* non-crystalline In–Ga–Zn oxide with [In]:[Ga]:[Zn] = 3:2:1, O atom (bonded to 3 In and 1 Zn at 2.08 to 2.24 Å), defect-free, quenched sample 4: r2SCAN meta-GGA (remark: such values missed their lab check; a learned potential made the glass) ¹⁷O quadrupole coupling constant (C_Q) 3.41 MHz, quadrupolar asymmetry parameter η$_Q$ 0.42
* non-crystalline In–Ga–Zn oxide with [In]:[Ga]:[Zn] = 1:4:1, O atom (bonded to 1 In, 1 Ga and 2 Zn at 1.97 to 2.30 Å), defect-free, quenched sample 6: r2SCAN meta-GGA (remark: such values missed their lab check; a learned potential made the glass) ¹⁷O quadrupole coupling constant (C_Q) -2.00 MHz, quadrupolar asymmetry parameter η$_Q$ 0.73
* amorphous Ga-Zn oxide (Ga:Zn = 1:1), O atom (bonded to 1 Ga and 2 Zn; 3.41 Å from the defect) at an O vacancy holding two H (charge +2; as one H on metal and a hydroxyl; the missing O was bonded to 2 Ga and 1 Zn; nearest metals Ga at 1.8 Å, Zn at 2.2 Å, Ga at 2.9 Å, Zn at 3.1 Å and Ga at 3.2 Å): LAK on r2SCAN geometries (remark: such values missed their lab check; a learned potential made the glass) ¹⁷O quadrupole coupling constant (C_Q) 5.16 MHz
* amorphous oxide of In and Ga in the atomic ratio 2:1, O atom (bonded to 2 In and 2 Ga; 2.69 Å from the defect) at an O vacancy holding one H (charge +1; as H on metal; the missing O was bonded to 1 In and 2 Ga; nearest metals In at 1.6 Å, Ga at 1.9 Å, Ga at 3.2 Å, In at 3.2 Å and Ga at 3.3 Å): HSE06 on r2SCAN geometries (remark: such values missed their lab check; a learned potential made the glass; includes a lasting rearrangement of the glass) ¹⁷O quadrupole coupling constant (C_Q) 1.35 MHz
* amorphous oxide of Ga and Zn in the atomic ratio 1:5, O atom (bonded to 1 Ga and 3 Zn; 3.11 Å from the defect) at an O vacancy (charge +2; the missing O was bonded to 1 Ga and 3 Zn; nearest metals Zn at 2.3 Å, Zn at 2.4 Å, Zn at 2.5 Å, Ga at 3.1 Å and Zn at 3.4 Å): r2SCAN meta-GGA (remark: such values missed their lab check; a learned potential made the glass; includes a lasting rearrangement of the glass) ¹⁷O quadrupole coupling constant (C_Q) 2.26 MHz, quadrupolar asymmetry parameter η$_Q$ 0.36
* amorphous oxide of Ga and Zn in the atomic ratio 5:1, O atom (bonded to 3 Ga; 2.63 Å from the defect) at an O vacancy (charge +2; the missing O was bonded to 3 Ga; nearest metals Ga at 1.5 Å, Ga at 2.0 Å, Ga at 2.8 Å, Ga at 3.0 Å and Ga at 3.4 Å): HSE06 on r2SCAN geometries (remark: such values missed their lab check; a learned potential made the glass) ¹⁷O quadrupole coupling constant (C_Q) 4.82 MHz
* amorphous oxide of Ga and Zn in the atomic ratio 2:1, O atom (bonded to 1 Ga and 3 Zn at 1.85 to 2.13 Å), defect-free, quenched sample 6: r2SCAN meta-GGA (remark: such values missed their lab check; a learned potential made the glass) ¹⁷O quadrupole coupling constant (C_Q) 2.85 MHz, quadrupolar asymmetry parameter η$_Q$ 0.72
* amorphous oxide of In and Ga in the atomic ratio 1:5, O atom (bonded to 2 Ga at 1.80 to 1.82 Å), defect-free, quenched sample 5: r2SCAN meta-GGA (remark: such values missed their lab check; a learned potential made the glass) ¹⁷O quadrupole coupling constant (C_Q) -4.96 MHz, quadrupolar asymmetry parameter η$_Q$ 0.81
* non-crystalline In–Ga–Zn oxide with [In]:[Ga]:[Zn] = 2:3:1, O atom (bonded to 3 Ga; to 3 Ga and 1 Zn without the defect; 2.47 Å from the defect) at an O vacancy holding one H (charge -1; as H on metal; the missing O was bonded to 3 In and 1 Ga; nearest metals Ga at 2.0 Å, In at 2.3 Å, In at 2.3 Å, In at 2.4 Å and Ga at 2.8 Å): LAK on r2SCAN geometries (remark: such values missed their lab check; a learned potential made the glass; it may ionize in a larger cell; metals trap two of the electrons, and in HSE06 such forms are almost never as stable as charge +1; includes a lasting rearrangement of the glass) ¹⁷O quadrupole coupling constant (C_Q) 4.19 MHz
* non-crystalline In–Ga–Zn oxide with [In]:[Ga]:[Zn] = 4:1:1, O atom (bonded to 3 In at 2.03 to 2.11 Å), defect-free, quenched sample 7: r2SCAN meta-GGA (remark: such values missed their lab check; a learned potential made the glass) ¹⁷O quadrupole coupling constant (C_Q) 4.69 MHz, quadrupolar asymmetry parameter η$_Q$ 0.31
* reduced-density amorphous InGaZnO$_4$ (ρ = 5.24 g cm⁻³), O atom (bonded to 3 In; 3.52 Å from the defect) at an O vacancy with one H 4.2 Å away (charge -1; as H on metal; the missing O was bonded to 2 In and 1 Zn; the metals nearest to the vacant site are In at 1.6 Å, In at 1.8 Å, Zn at 2.2 Å, Zn at 2.6 Å and In at 3.4 Å): HSE06 on r2SCAN geometries (remark: such values missed their lab check; a learned potential made the glass; metals trap two of the electrons, and in HSE06 such forms are almost never as stable as charge +1; the sign means little, as η is near 1) ¹⁷O quadrupole coupling constant (C_Q) 2.05 MHz
* amorphous oxide of In and Zn in the atomic ratio 2:1, O atom (bonded to 2 In and 1 Zn; to 2 In and 2 Zn without the defect; 2.56 Å from the defect) at an O vacancy (charge +2; the missing O was bonded to 4 In and 1 Zn; nearest metals Zn at 2.3 Å, In at 2.4 Å, In at 2.4 Å, In at 2.5 Å and In at 2.8 Å): HSE06 on r2SCAN geometries (remark: such values missed their lab check; a learned potential made the glass; includes a lasting rearrangement of the glass) ¹⁷O quadrupole coupling constant (C_Q) 5.91 MHz
* non-crystalline In–Ga–Zn oxide with [In]:[Ga]:[Zn] = 1:2:1, O atom (bonded to 1 In and 2 Ga; 2.46 Å from the defect) at an O vacancy (charge 0; the missing O was bonded to 2 Ga and 1 Zn; nearest metals Zn at 1.6 Å, Ga at 1.7 Å, Ga at 2.3 Å, Ga at 2.8 Å and Zn at 3.7 Å): LAK on r2SCAN geometries (remark: such values missed their lab check; a learned potential made the glass) ¹⁷O quadrupole coupling constant (C_Q) 4.87 MHz
* amorphous oxide of In and Ga in the atomic ratio 1:2, O atom (bonded to 2 In and 1 Ga; 3.93 Å from the defect) at interstitial H (charge +1; as a hydroxyl; nearest metals Ga at 2.3 Å, In at 2.7 Å, Ga at 3.1 Å, In at 3.3 Å and Ga at 3.3 Å): HSE06 on r2SCAN geometries (remark: such values missed their lab check; a learned potential made the glass) ¹⁷O quadrupole coupling constant (C_Q) 5.04 MHz
* non-crystalline In–Ga–Zn oxide with [In]:[Ga]:[Zn] = 5:1:3, O atom (bonded to 1 In and 3 Zn; 2.42 Å from the defect) at an O vacancy holding two H (charge 0; as two H on metals; the missing O was bonded to 2 In, 1 Ga and 1 Zn; nearest metals Zn at 2.1 Å, Ga at 2.1 Å, In at 2.2 Å, In at 2.3 Å and In at 3.4 Å): LAK on r2SCAN geometries (remark: such values missed their lab check; a learned potential made the glass) ¹⁷O quadrupole coupling constant (C_Q) -1.56 MHz
* amorphous oxide of In and Ga in the atomic ratio 3:1, O atom (bonded to 3 In and 1 Ga; 3.52 Å from the defect) at an O vacancy holding one H (charge +1; as H on metal; the missing O was bonded to 3 In and 1 Ga; nearest metals Ga at 2.0 Å, In at 2.1 Å, In at 2.2 Å, In at 2.4 Å and In at 3.6 Å): HSE06 on r2SCAN geometries (remark: such values missed their lab check; a learned potential made the glass) ¹⁷O quadrupole coupling constant (C_Q) -2.39 MHz
* amorphous In2O3, O atom (bonded to 3 In; 2.64 Å from the defect) at interstitial H (charge -1; as a hydroxyl; nearest metals In at 2.6 Å, In at 2.7 Å, In at 2.8 Å, In at 3.5 Å and In at 3.6 Å): LAK on r2SCAN geometries (remark: such values missed their lab check; a learned potential made the glass; the structure isn't a minimum in HSE06; it may ionize in a larger cell; metals trap two of the electrons, and in HSE06 such forms are almost never as stable as charge +1; includes a lasting rearrangement of the glass) ¹⁷O quadrupole coupling constant (C_Q) 3.97 MHz
* amorphous oxide of Ga and Zn in the atomic ratio 1:2, O atom (bonded to 1 Ga and 3 Zn; 3.28 Å from the defect) at an O vacancy (charge +2; the missing O was bonded to 1 Ga and 2 Zn; nearest metals Zn at 1.8 Å, Ga at 1.9 Å, Zn at 2.2 Å, Ga at 3.1 Å and Zn at 3.4 Å): LAK on r2SCAN geometries (remark: such values missed their lab check; a learned potential made the glass; includes a lasting rearrangement of the glass) ¹⁷O quadrupole coupling constant (C_Q) 1.47 MHz
* amorphous In-Ga-Zn oxide (In:Ga:Zn = 2:1:3), O atom (bonded to 2 In and 1 Zn; 3.43 Å from the defect) at an O vacancy holding two H (charge 0; as two H on metals; the missing O was bonded to 1 Ga and 3 Zn; nearest metals Zn at 1.9 Å, Zn at 2.0 Å, Zn at 2.5 Å, Ga at 3.2 Å and Zn at 3.3 Å): HSE06 on r2SCAN geometries (remark: such values missed their lab check; a learned potential made the glass) ¹⁷O quadrupole coupling constant (C_Q) -4.25 MHz
* non-crystalline In–Ga–Zn oxide with [In]:[Ga]:[Zn] = 3:1:1, O atom (bonded to 3 In and 1 Zn; 2.70 Å from the defect) at an O vacancy (charge 0; the missing O was bonded to 3 In; nearest metals In at 1.7 Å, In at 1.9 Å, In at 2.0 Å, In at 3.6 Å and Zn at 3.7 Å): HSE06 on r2SCAN geometries (remark: such values missed their lab check; a learned potential made the glass) ¹⁷O quadrupole coupling constant (C_Q) 4.45 MHz
* non-crystalline In–Ga–Zn oxide with [In]:[Ga]:[Zn] = 10:1:1, O atom (bonded to 3 In; 2.20 Å from the defect) at an O vacancy (charge +2; the missing O was bonded to 3 In and 1 Zn; nearest metals In at 2.0 Å, Zn at 2.2 Å, In at 2.2 Å, In at 2.9 Å and Zn at 3.1 Å): HSE06 on r2SCAN geometries (remark: such values missed their lab check; a learned potential made the glass; includes a lasting rearrangement of the glass) ¹⁷O quadrupole coupling constant (C_Q) 5.82 MHz
* non-crystalline In–Ga–Zn oxide with [In]:[Ga]:[Zn] = 1:1:2, O atom (bonded to 2 In, 1 Ga and 1 Zn; 3.19 Å from the defect) at an O vacancy (charge 0; the missing O was bonded to 1 In and 2 Zn; nearest metals Zn at 1.6 Å, Zn at 1.6 Å, In at 2.1 Å, Zn at 2.8 Å and In at 3.0 Å): HSE06 on r2SCAN geometries (remark: such values missed their lab check; a learned potential made the glass) ¹⁷O quadrupole coupling constant (C_Q) 2.43 MHz
* amorphous In-Zn oxide (In:Zn = 5:1), O atom (bonded to 3 In and 1 Zn; 2.11 Å from the defect) at interstitial H (charge +1; as a hydroxyl; nearest metals Zn at 2.3 Å, Zn at 2.3 Å, In at 2.5 Å, In at 2.6 Å and In at 2.7 Å): LAK on r2SCAN geometries (remark: such values missed their lab check; a learned potential made the glass) ¹⁷O quadrupole coupling constant (C_Q) 1.84 MHz